Computed values

In4AlAs2Sb3(100) slab [#44], t_film = 6.6 Å | HSE06 | calculated smallest direct gap: 1.144 eV
CaZnAsH(11-20) slab [#166], t_film = 8.2 Å | HSE06 | calculated smallest direct gap: 2.096 eV